formula  system  functional  remark  lower limit of log10 of the uptake-rate ratio Mo(110)/Si3N4 at 250 °C  lower limit of log10 of the uptake-rate ratio Mo(110)/Si3N4 at 400 °C  lower limit of log10 of the uptake-rate ratio Mo(110)/Si3N4 at 550 °C  upper limit of the common logarithm of the uptake rate on Mo(110) divided by that on Si3N4, 250 °C  upper limit of the common logarithm of the uptake rate on Mo(110) divided by that on Si3N4, 400 °C  upper limit of the common logarithm of the uptake rate on Mo(110) divided by that on Si3N4, 550 °C
bare Mo(110) versus amorphous Si3N4 with 4.3 NH2 and 4.3 NH per nm²  initial uptake of MoOF4 after the inhibitor aniline (100 Pa; a full layer wherever it stays), precursor at 10 Pa  transition-state theory on rev-vdW-DF2//r2SCAN+rVV10 (no better than guessing on published processes)  this method missed its lab check on sticking probabilities; first steps on ideal surfaces, not a film's selectivity; one patch of a glass that a learned potential made; the limits are for a further step that takes 1 s or no time; the slab has a lower form; this approach missed its lab check on selectivity  -7.9  -8.2  -7.2  0.0  -3.5  -3.4